When a free-standing (-101) film of 8 cation layers cut from monoclinic (P21/c) ZrO2 (with 3 H2O taken up on each face per 35 Å² cell) is calculated with r2SCAN+rVV10 (remark: not checked against measurements; sensitive to the arrangement of H; the k-mesh can miss a band edge), the electron affinity (EA) based on the bulk conduction band edge, averaged over the top and bottom surfaces is 2.25 eV.
We ran r2SCAN+rVV10 on an isolated slab with 8 metal-atom layers built from bulk non-polar Pbcn HfO₂ in the (111) orientation (pristine surface, indexed using lattice parameters 4.9, 5.7 and 5.2 Å) (remark: not checked against measurements; the k-mesh can miss a band edge) and found that its electron affinity (EA) based on the bulk conduction band edge, averaged over the top and bottom surfaces is 2.50 eV.